DFT results

hexagonal Br3 Np1 (0001) (P6_3/m, hexagonal), 8.7-Å-thick slab by r2SCAN → electron affinity 3.75 eV
rhombohedral Ge2 Te3 (11-20) (R-3m, rhombohedral), 6.1-Å-thick slab by PBEsol → surface energy 0.42 J/m^2
monoclinic Al5 As2 P3 (C2, monoclinic) by GW (G₀W₀@r²SCAN) → computed widest band gap in the vicinity of the Fermi level 2.172 eV, computed energy gap between occupied and unoccupied states 2.172 eV
monoclinic Cu1 S2 Se3 Y6 (C2/m, monoclinic), P_S, sublattice concentration 1/8 by HSE06 (remark: doubtful: it includes the strain energy of another functional's geometry) → ΔE_sub 0.64 eV
ZnAl2O4 spinel, Rh_Zn, sublattice concentration 1/8 by r2SCAN → cell parameter a 8.112 Å, mean dopant–neighbour distance over the 4 closest atoms 2.062 Å, volume change per atom 1.165 %
hexagonal Li3Sb (P63/mmc), neutral Li vacancy (9-fold site), under +2.4% of biaxial strain in the (0001) plane, 24-atom cell, Sb-rich by PET-OMat-S+D3(BJ) (machine-learned potential) → defect formation energy 0.89 eV
orthorhombic Ga1 Mg1 (110) (Cmcm, orthorhombic), 11.0-Å-thick slab by optB86b-vdW (remark: doubtful) → electronic density of states near the Fermi level (within about 0.2 eV) 0.288 states/eV per atom
monoclinic N8 Si3 Sn3 (Pm, monoclinic) by PBEsol+D3(BJ) → conduction-band effective mass 0.30 m₀